At the PBEsol level, Al_{Zn} (next to 2 Ga and 1 Zn) in monoclinic Ba3Zn4Ga2 [C2/m, No. 12] (substituted fraction x = 1/12) shows a substitution energy of -0.06 eV.
According to PBEsol, Ga_{Si} in hexagonal SrAuSi [P-6m2, No. 187] (substituted fraction x = 1/8) has a substitution energy of 0.13 eV.
According to HSE06, In_{Sn} in orthorhombic Sr2SnO4 [Cmce, No. 64] (substituted fraction x = 1/4) has a substitution energy of 3.09 eV.
At the WC level, Mg_{Ti} (site 1 of 2) in trigonal Ti2Si2MoC5 [P3m1, No. 156] (substituted fraction x = 1/8) (remark: doubtful: it includes the strain energy of another functional's geometry) shows a substitution energy of 2.34 eV.